When TaTiSbO6 (space group Cc) is calculated with r²SCAN+U, the ΔEf is -2.77 eV per atom.

We ran DFT (r2SCAN) on L12 Al3Gd and found that its ΔEf is -0.42 eV per atom.

When SnDy2S5 (space group Pbam) is calculated with DFT (r2SCAN), the ΔEf is -1.67 eV per atom.

We ran r²SCAN+rVV10 on LiIn2I3 (space group Pnma) and found that its ΔEf is -0.76 eV per atom.

When WAu3Sr2Ba8O16 (space group P-4m2) is calculated with DFT (r2SCAN), the ΔEf is -2.23 eV per atom.

When RuMg15Si16O48 (space group Cm) is calculated with DFT (r2SCAN), the ΔEf is -2.74 eV per atom.

We ran DFT (r2SCAN) on Co5TiSc4 (space group P4/mmm) and found that its ΔEf is -0.32 eV per atom.

We ran DFT (PBEsol) on Pt2Ni12Si7 (space group P-6) and found that its ΔEf is -0.60 eV per atom.

When BiNiHf (space group Pmma) is calculated with r²SCAN+rVV10, the ΔEf is -0.40 eV per atom.

We ran DFT (r2SCAN) on Mn4ThYGe4 (space group P4/mmm) and found that its ΔEf is -0.59 eV per atom.

We ran HSEsol on ZnCa15Sr8Sb16 (space group Cm) and found that its ΔEf is -1.14 eV per atom.

When Zn24Mg7SrO32 (space group P1) is calculated with r²SCANh, the ΔEf is -1.96 eV per atom.

When Bi2CdBa (space group I4/mmm) is calculated with r²SCAN+rVV10, the ΔEf is -0.67 eV per atom.

We ran r²SCANh on WCsN2 (space group Fd-3m) and found that its ΔEf is -0.55 eV per atom.

We ran DFT (r2SCAN) on Mo (space group Im-3m) and found that its ΔEf is 0.00 eV per atom.

We ran r²SCAN+rVV10 on GaPtMg2 (space group P6_3/mmc) and found that its ΔEf is -0.68 eV per atom.

When ZnMn2Se4 (space group Fd-3m) is calculated with r²SCANh, the ΔEf is -0.80 eV per atom.

We ran r²SCAN+rVV10 on Nb7Fe6 (space group R-3m) and found that its ΔEf is -0.02 eV per atom.

We ran DFT (r2SCAN) on Hf6Zn7 (space group R-3m) and found that its ΔEf is -0.26 eV per atom.

We ran DFT (r2SCAN) on HfPt2Si (space group Cmcm) and found that its ΔEf is -1.09 eV per atom.

When Ca4S3 (space group R-3m) is calculated with vdW-DF3-opt2, the ΔEf is -1.95 eV per atom.

In the lab, Nb2C (phase not stated) shows a formation enthalpy of -45.4 kcal/mol, or -0.656 eV/atom (298 K). We ran r²SCAN+rVV10 on Nb2C (space group P-3m1) and found that its ΔEf is -0.59 eV per atom.

When SnIn2HgP4 (space group I-42m) is calculated with HSE06+D3, the ΔEf is -0.15 eV per atom.

When Ta4TiN5 (space group I4/m) is calculated with DFT (r2SCAN), the ΔEf is -1.23 eV per atom.